Simulation summary

r2SCAN + T-matrix gives zirconium-site germanium in monoclinic ZrO2 (neutral charge state) (remark: not checked against measurements; the host's anharmonic force constants fit less well than usual) a lowest frequency of resonant phonon scattering, identified from phase shifts, sharp or broad of 8.2 THz.

r2SCAN + T-matrix predicts that Sb on In's site in bixbyite In2O3 in Ia-3 (S6-symmetric In site, charge +2) (remark: not checked against measurements; the defect's scattering is probably a little low; a charged defect's resonance can depend on the cell's size) has a lowest frequency of resonant phonon scattering, identified from phase shifts, sharp or broad of 3.7 THz.

PBEsol (partly with r2SCAN force constants) + T-matrix predicts that nitrogen-site boron in w-AlN (q = +4, off-site relaxation to a geometry resembling B_i + neighboring vacancy) (remark: not checked against measurements; the defect's scattering is probably a little low; a charged defect's resonance can depend on the cell's size) has a lowest frequency of resonant phonon scattering, identified from phase shifts, sharp or broad of 4.4 THz.

PBEsol (partly with r2SCAN force constants) + T-matrix predicts that the oxygen interstitial in beta-Si3N4 in P6_3/m (neutral charge state) (remark: not checked against measurements; this method makes the pure crystal's conductivity far too high) has a lowest frequency of resonant phonon scattering, identified from phase shifts, sharp or broad of 5.3 THz.

HSE06 (partly with r2SCAN force constants) + T-matrix gives silicon-site strontium in zinc blende Ge0.5Si0.5 (ordered structural model, charge-neutral, strontium displaced from the lattice site on relaxation, like an interstitial with an adjacent vacancy) (remark: not checked against measurements; rough, as its electronic state depends on the k-points; the real, disordered material conducts heat much less well; rough, as an atom is too loosely held to be harmonic) a lowest frequency of resonant phonon scattering, identified from phase shifts, sharp or broad of 0.90 THz.

r2SCAN + T-matrix gives Mg on B's site in zinc-blende BP in F-43m (charge -1) (remark: not checked against measurements) a lowest frequency of resonant phonon scattering, identified from phase shifts, sharp or broad of 4.5 THz.

HSE06 (partly with r2SCAN force constants) + T-matrix gives oxygen-site phosphorus in tetragonal rutile SnO2 (q = +3, off-site relaxation to a geometry resembling P_i + neighboring vacancy) (remark: not checked against measurements; the defect's scattering is probably a little low; a charged defect's resonance can depend on the cell's size) a lowest frequency of resonant phonon scattering, identified from phase shifts, sharp or broad of 2.2 THz.

PBEsol (partly with r2SCAN force constants) + T-matrix predicts that the boron interstitial in wurtzite GaN (net charge +3 e) (remark: not checked against measurements; the defect's scattering is probably a little low; a charged defect's resonance can depend on the cell's size; from a small supercell, whose images affect the defect strongly; rough, as an atom is too loosely held to be harmonic; the force constants are rough) has a lowest frequency of resonant phonon scattering, identified from phase shifts, sharp or broad of 1.3 THz.

r2SCAN + T-matrix predicts that the arsenic interstitial in B4 ZnO (net charge +3 e) (remark: not checked against measurements; the defect's scattering is probably a little low; a charged defect's resonance can depend on the cell's size; its structure depends on the supercell's size) has a lowest frequency of resonant phonon scattering, identified from phase shifts, sharp or broad of 1.5 THz.

HSE06 (partly with r2SCAN force constants) + T-matrix predicts that substitutional tellurium in c-Si (net charge +2 e) (remark: not checked against measurements) has a lowest frequency of resonant phonon scattering, identified from phase shifts, sharp or broad of 2.8 THz.

HSE06 (partly with r2SCAN force constants) + T-matrix gives germanium-site tungsten in rutile GeO2 in P4_2/mnm (net charge: +1, unpaired electrons: 1) (remark: not checked against measurements; the defect's scattering is probably a little low; a charged defect's resonance can depend on the cell's size; leaves out scattering by the defect's spin or reorientation) a lowest frequency of resonant phonon scattering, identified from phase shifts, sharp or broad of 3.8 THz.

PBEsol (partly with r2SCAN force constants) + T-matrix predicts that tellurium-site hydrogen in ZnTe in F-43m (q = +1, off-site relaxation to a geometry resembling H_i + neighboring vacancy) (remark: not checked against measurements; the defect's scattering is probably a little low; a charged defect's resonance can depend on the cell's size) has a lowest frequency of resonant phonon scattering, identified from phase shifts, sharp or broad of 2.3 THz.

PBEsol (partly with r2SCAN force constants) + T-matrix predicts that hafnium-site boron in monoclinic HfO2 in P2_1/c (q = -1, off-site relaxation to a geometry resembling B_i + neighboring vacancy) (remark: not checked against measurements; the defect's scattering is probably a little low; a charged defect's resonance can depend on the cell's size; the host's anharmonic force constants fit less well than usual) has a lowest frequency of resonant phonon scattering, identified from phase shifts, sharp or broad of 4.3 THz.

HSE06 (partly with r2SCAN force constants) + T-matrix gives arsenic-site fluorine in ZB GaAs (charge state 0, optimized geometry with off-center F, similar to an interstitial-vacancy complex) (remark: not checked against measurements) a lowest frequency of resonant phonon scattering, identified from phase shifts, sharp or broad of 1.8 THz.

HSE06 (partly with r2SCAN force constants) + T-matrix gives silicon-site scandium in 3C-SiC in F-43m (net charge -1 e) (remark: not checked against measurements; the defect's scattering is probably a little low; a charged defect's resonance can depend on the cell's size; from a small supercell, whose images affect the defect strongly) a lowest frequency of resonant phonon scattering, identified from phase shifts, sharp or broad of 6.3 THz.

HSE06 (partly with r2SCAN force constants) + T-matrix predicts that boron-site tin in zinc blende BAs (net charge +1 e) (remark: not checked against measurements; from a small supercell, whose images affect the defect strongly) has a lowest frequency of resonant phonon scattering, identified from phase shifts, sharp or broad of 3.1 THz.